## trirutile ZnTa2O6
HSE results
calculated least direct gap: 4.51 eV
density: 8.40 g/cm³
energy above competing phases: 5 meV/atom
experiment: ZnTa2O6 (Pbcn): band gap = 4.36 eV

## Tl4SiS4 (Cc)
HSE results
calculated least direct gap: 2.70 eV

## Rb3YF6 (#225)
HSE results
calculated least direct gap: 7.93 eV

## Zn2TaN3 (#36)
HSE results
calculated least direct gap: 3.58 eV

## RbNaO (#129)
r²SCAN results
calculated least direct gap: 2.89 eV

## Ag2GeO3 (P212121)
HSE results
calculated least direct gap: 1.52 eV
density: 6.33 g/cm³
energy above competing phases: 8 meV/atom

## Sr6ZrO8 (#225)
HSE results
calculated least direct gap: 5.32 eV
density: 4.76 g/cm³
energy above competing phases: 7 meV/atom

## scheelite-type PbMoO4
HSE results
calculated least direct gap: 3.88 eV
calculated band gap with spin-orbit coupling: 3.59 eV

## scheelite-type BaWO4 (#88)
r²SCANh results
calculated least direct gap: 6.22 eV
density: 6.36 g/cm³
energy above competing phases: -92 meV/atom
experiment: density = 6.35 g/cm³ (tetragonal)

## Ag2HgSiSe4 (#121)
HSE results
calculated least direct gap: 0.99 eV
density: 6.07 g/cm³
energy above competing phases: 5 meV/atom

## AlSiP3 (#62)
r²SCANh results
calculated least direct gap: 1.98 eV
density: 2.78 g/cm³
energy above competing phases: 13 meV/atom

## La3BiO7 (#63)
HSE results
calculated least direct gap: 3.20 eV
density: 7.04 g/cm³
energy above competing phases: -43 meV/atom